compound  theory  remark  result
symmetric Σ13(510) grain boundary in FCC Al with tilt axis [001]  r²SCAN  this method missed its lab check  grain boundary energy 0.67 J/m²; excess volume per area 0.38 Å
asymmetric Σ3 (33-2)/(-1 -1 14) grain boundary with a [1-10] tilt axis in bcc Mo  r²SCAN  this method missed its lab check  grain boundary energy 1.291 J/m²; excess volume per area 0.14 Å
Σ43 (556)[1-10] symmetric tilt grain boundary in bcc Ta  GGA-PBEsol  the same calculation in r2SCAN missed its lab check; a lower structure may exist; may depend on the cell's size  grain boundary energy 1.422 J/m²
the (1 1 -2 12)[1-100] symmetric tilt grain boundary in hcp Ru  RPBE  the same calculation in r2SCAN missed its lab check  grain boundary energy 1.904 J/m²
Σ53 (720)[001] symmetric tilt grain boundary in fcc Rh  GGA-PBEsol  the same calculation in r2SCAN missed its lab check  grain boundary energy 1.851 J/m²
Σ31 (7-32)[11-2] symmetric tilt grain boundary in CsCl-type RuAl  r²SCAN  not checked against measurements  grain boundary energy 1.788 J/m²; excess volume per area 0.31 Å
the asymmetric 48.6° grain boundary (2 -5 0)/(-14 -1 8) (Σ87) in fcc Cu  RPBE  not checked against measurements  grain boundary energy 0.85 J/m²
Σ3 [1-10] (441)/(225) asymmetric tilt boundary in fcc iridium  r²SCAN  this method missed its lab check  grain boundary energy 0.932 J/m²; excess volume per area 0.18 Å